Computed values

Ta(NH)Cl* + H* → Ta(NH)* + HCl* on the N-terminated ε-TaN(10-11) surface by harmonic transition-state theory on optB88-vdW//rev-vdW-DF2 (remark: the same calculation in rev-vdW-DF2 missed its lab check on barriers; freeing the products takes more than this barrier; probably too high; only an estimate, as no saddle converged; a reactant or product has no intact minimum) => log10 of the forward rate constant in site⁻¹ s⁻¹ at 200 °C and unit coverages -18.8, log10 of the forward rate constant in site⁻¹ s⁻¹ at 300 °C and unit coverages -13.1, log10 of the forward rate constant in site⁻¹ s⁻¹ at 400 °C and unit coverages -9.1
one Cr atom on free-standing monolayer 1T-PtS2 with one S vacancy in the upper face by rev-vdW-DF2 on r2SCAN+rVV10 geometries (remark: not checked against measurements; from below, a trap on the path costs more to leave; assumes that the spin changes freely) => through-layer migration barrier for an atom landing on the upper face, relative to its landing site 1.81 eV, Eb(bottom→top) through the sheet, referenced to the landing site 1.60 eV
Ti(H3SiO4)(OH)5²⁻ ion in water solution, octahedral, singlet, ligand bound by 1 O, protonated at O ×3; ligand, in any protonation state: silicate by ωB97M-V/SMD//B3LYP-D4 with no outer waters => Wiberg index of the titanium–oxygen bond to the ligand 0.61, min. Ti–O(hydroxo) Wiberg bond order (WBO) 0.56, maximum Ti–OH Wiberg bond index 0.75
N on O's site with added H near the interface of amorphous SiO2 on amorphous InGaZnO4 (model 2), 1.5 Å into the amorphous InGaZnO4 from interface 1 by HSE06 (remark: one site in one model; an unsure charge correction; the passivant doesn't stay bonded at the defect; includes a wider rearrangement of the stack; its depth differs with its charge; not checked against measurements) => binding energy Eb referenced to an isolated H atom, positive for a bound state, with the defect charge unchanged at +3 4.88 eV